| compound | space group | case | theory | result |
|---|---|---|---|---|
| Fe2PSSb2 | Pm | - | GGA-PBEsol | avg. distance from Fe to its 6 NNs 2.386 Å |
| FeRuSiP | Pm | 1 + 1 superlattice | GGA-PBEsol | avg. distance from Fe to its 6 NNs 2.315 Å; avg. distance from Ru to its 6 NNs 2.408 Å |